DFT results

Within rev-vdW-DF2//r²SCAN+rVV10, the reaction O-Hf(NEtMe)3* + H2O → O-Hf(NEtMe)2(OH)* + HNEtMe (co-reactant's ligand exchange; following O-H* + Hf(NEtMe)4 → O-Hf(NEtMe)3* + HNEtMe; the grafted Hf is bonded to two O of the surface) on m-ZrO₂(1̄11) surface hydroxylated with 4.5 bridge-bonded OH per nm² (1.33 nm² supercell) (remark: not checked against measurements) is found to have an energy of adsorption before reaction, with negative values for bound states of -1.14 eV, a net reaction energy including product desorption, from separated reactants to separated products of -0.70 eV, an energy of reaction from isolated reactants to isolated products, at the best site identified of -0.83 eV, a product-complex energy relative to the separated reactants (products adsorbed, not yet desorbed) of -0.73 eV and an E_des (product) of 0.03 eV.
The reaction O-H* + Ru(acac)3 → O-Ru(acac)2* + Hacac (Ru(acac)3 = tris(acetylacetonato)ruthenium) on a-TiO₂ with a surface OH coverage of 4.1 per nm² (surface cell area 1.46 nm²) was studied in r²SCAN+rVV10 (remark: one patch of a glass that a learned potential made; the saddle covers only part of the step), where its q_B(reacting H, TS) from Bader charge analysis equals 0.63 e and its q_B(reacting Ru, TS) from Bader charge analysis equals 1.66 e.
Sc incorporated on the Ga sublattice in beta-gallium oxide in C2/m (Wyckoff position 4i, 6-fold coordinated by O at 2.00 Å on average, Δμ_i = 0 for all elements (elemental references)) was studied in HSE (remark: a hybrid suits this metal reservoir poorly; not checked against measurements), where its defect formation enthalpy with the Fermi energy at midgap equals -4.26 eV, its stable charge state q at midgap E_F equals 0.00 e and its charge-state 0 formation energy (E_F at the VB maximum) equals -4.26 eV.
the Σ83 (735)[11-2] symmetric tilt grain boundary in CsCl-type IrAl was studied in RPBE (remark: not checked against measurements), where its grain-boundary energy, γ_GB equals 1.298 J m-2.
antipolar orthorhombic (Pbca) HfO2 with Lu on 6.25% of the cation sites and Ta on 6.25% of the cation sites (stress-free, one quasi-random Hf28Lu2Ta2O64 cell) was studied in LDA (remark: not checked against measurements), where its energy relative to the polar o-phase (Pca2_1) equals -18.3 meV per formula unit.
O in an interstitial position in cubic diamond (carbon) (using elemental reference phases for the atomic chemical potentials) was studied in r²SCAN with HSE06 band edges (remark: a lower state may be missing; not checked against measurements), where its defect formation enthalpy with the Fermi energy at midgap equals 7.44 eV and its stable charge state q at midgap E_F equals 0.00 e.
bismuth-doped silicon (Fd-3m) with a substitutional dopant concentration of 2.3×10²⁰ cm⁻³ (0.463 at.%) (periodic neutral impurities, r2SCAN lattice of the undoped host, spin-orbit coupling neglected) was studied in r²SCAN (remark: not checked against measurements), where its ε_F − ε_c for rigid undoped-host bands at matched electron concentration equals 0.120 eV and its density of states at E_F with the host bands unperturbed and E_F shifted to give the same electron concentration equals 3.1e+21 per eV per cm³.
the reaction cyclo[CH2CH2CH2CH2CH2]* → cyclo[CH2CH2CH2CH2CH]* + H* on Si-terminated TiSi(210) (axes b < c < a) was studied in RPBE//rev-vdW-DF2 (remark: not checked against measurements), where its Δ_rE for separately adsorbed species equals 0.74 eV.
Within optB88-vdW//rev-vdW-DF2, the reaction Ta(N(CH3)2)5(NH2)* → Ta(N(CH3)2)4(NH2)* + N(CH3)2* on N-terminated ε-TaN(10-11) (remark: the same calculation in rev-vdW-DF2 missed its lab check) is found to have a forward barrier E_a,fwd, referenced to the adsorbed reactant of 0.20 eV.
Within r²SCAN molecular dynamics, a recoiling Ge atom in SiGe in F-43m (bonded to 4 Si, 144-atom cell at 0 K, kicked along [0.17 -1 0.01], 48° from pointing at a bonded neighbour, on a line that passes 1.6 Å from the Si atom 4.3 Å ahead, one trajectory after a recoil of 18.8 eV) is found to have a PKA displacement magnitude Δr(t = 6.12 fs) of 0.43 Å, a PKA displacement magnitude Δr(t = 7.76 fs) of 0.54 Å, a PKA displacement magnitude Δr(t = 12.87 fs) of 0.87 Å, a PKA displacement magnitude Δr(t = 18.37 fs) of 1.21 Å, a PKA displacement magnitude Δr(t = 26.3 fs) of 1.65 Å and a PKA displacement magnitude Δr(t = 39.11 fs) of 2.32 Å.
Within r²SCAN ΔSCF on r²SCAN+rVV10 geometries, a surface Zn atom (bonded to 3 O and F; 1.3 Å below the surface's top heavy atom; one of 6 alike) of fluorinated wurtzite ZnO(0001), with 5.6 bridging F per nm² (remark: its lab check passed, but had no case like this; the slab has an unscreened polarization field; its calibration, in a metal, may not carry over) is found to have an E_B(Zn 2p3/2) (E_vac = 0, calibrated to one experimental line) of 1027.05 eV.
Antisite disorder in Pd2Si in P-62m (long-range order parameter 0.90, where 1 is ordered and 0 random) was studied in GGA-PBEsol (remark: a cell changed shape, which a film might not allow), where its d_min(Si–Si) equals 2.48 Å, its closest Si···Pd contact equals 2.30 Å and its d_min(Pd–Pd) equals 2.56 Å.